DFT results

compound	symmetry	system	functional	remark	energy of substitution [eV]
AuInSn	F-43m	Zn substituting for In, 1 in 8	r2SCAN+D3(BJ)	-	0.13
AsGa$_3$InP$_3$	Cm, no. 8	Sb at the P position (site 2 of 4), 1 out of 12	PBEsol	doubtful: it relaxed to a cell whose proportions differ from the given one's by over 8%	0.82
SrZn$_5$	P6/mmm, no. 191	Zr at the Sr position, 1 out of 6	PBEsol	-	0.51
Ga2Te5	I4/m	Pt substituting for Ga, 1 in 8	PBEsol	-	1.62
calcium titanate-type magnesium aluminate	-	Ti at the Mg position, 1 out of 6	r2SCAN+rVV10	-	1.94
Ce2Fe12P7	P-6	Se substituting for P (site 1 of 3), 1 in 14	LDA	doubtful: it includes the strain energy of another functional's geometry	2.00
rhombohedral Ba$_2$BiO$_6$Ta	-	Ir at the Bi position, 1 out of 4	MS0	doubtful: it includes the strain energy of another functional's geometry	2.69
Al$_7$As$_2$P$_5$	Cm, no. 8	In at the Al position (site 6 of 7), 1 out of 21	HSE06	doubtful: it includes the strain energy of another functional's geometry	0.83